Task: estimate the RPBE result for trigonal ReRu in #156 (+3% (0001) biaxial strain).
Answer: DOS near EF (about ±0.2 eV) 0.770 states/eV per atom

Q: What does r2SCAN+rVV10 give for tetragonal MoAs (molybdenum monoarsenide) in #109?
A: The DOS near EF (about ±0.2 eV) is 0.654 states/eV per atom and the mean carrier speed at the Fermi energy is 3.663 10⁵ m/s.

Q: What does DFT-PBE give for tetragonal In6MoTa in #123 (+1.5% (100) biaxial strain) (remark: doubtful)?
A: The DOS near EF (about ±0.2 eV) is 0.309 states/eV per atom and the spin polarization near the Fermi level is 25.31 %.

Q: What does DFT-PBEsol give for FeGa2Te4 in P-42m (+2% biaxial strain in the (001) plane) (remark: not the ground state)?
A: The DOS near EF (about ±0.2 eV) is 0.469 states/eV per atom, the spin polarization near the Fermi level is -64.14 %, the highest spin moment of any atom is 3.031 μB, the energy difference ΔE with respect to the unstrained lattice is 3.549 meV/atom and the average in-plane stress (σxx + σyy)/2 (tensile > 0) is 0.989 GPa.

Q: What does DFT-PBE give for tetragonal AgCu2La2 in #127 (lattice fixed to that of La2Cu2In) (remark: doubtful)?
A: The DOS near EF (about ±0.2 eV) is 0.683 states/eV per atom.

Q: What does optB88-vdW give for Cu3Au-type TiZn3?
A: The DOS near EF (about ±0.2 eV) is 0.824 states/eV per atom, the mean carrier speed at the Fermi energy is 3.473 10⁵ m/s, the VRH shear modulus G is 42.47 GPa, the polycrystalline Young's modulus (Hill) is 111.3 GPa, the C11 is 125.3 GPa and the C12 is 83.82 GPa.

Q: What does DFT-PBEsol give for antiperovskite Cr3NPt (+3.6% biaxial strain in (111), no Poisson relaxation)?
A: The DOS near EF (about ±0.2 eV) is 1.313 states/eV per atom, the spin polarization near the Fermi level is 4.14 % and the highest spin moment of any atom is 0.603 μB.

Q: What does DFT-PBEsol give for cubic MgSr in #221 (under 4 GPa)?
A: The DOS near EF (about ±0.2 eV) is 0.755 states/eV per atom and the mean carrier speed at the Fermi energy is 4.810 10⁵ m/s.

Experimentally, NbC (Fm-3m) has a shear modulus of 167 GPa (average shear modulus), a Young's modulus of 580 GPa, a C11 of 620 GPa (rock salt, single crystal) and a C12 of 200 GPa (rock salt, single crystal).
Q: What does DFT-PBE give for rocksalt niobium monocarbide?
A: The DOS near EF (about ±0.2 eV) is 0.362 states/eV per atom, the mean carrier speed at the Fermi energy is 8.187 10⁵ m/s, the VRH shear modulus G is 201.5 GPa, the polycrystalline Young's modulus (Hill) is 494.3 GPa, the C11 is 657.9 GPa and the C12 is 123.1 GPa.

Task: estimate the DFT-r2SCAN result for monoclinic Co3GeNb3Si2Sn in #6 (uniaxial strain ε = -1% along [100]).
Answer: DOS near EF (about ±0.2 eV) 0.731 states/eV per atom, energy difference ΔE with respect to the unstrained lattice 0.107 meV/atom and uniaxial stress σ (positive in tension) -0.828 GPa

Q: What does LAK give for tetragonal HfPbS2Sb2 in #99 (remark: doubtful)?
A: The DOS near EF (about ±0.2 eV) is 0.019 states/eV per atom.

Task: estimate the DFT-r2SCAN result for MoPtSe4 in P-6m2.
Answer: DOS near EF (about ±0.2 eV) 0.509 states/eV per atom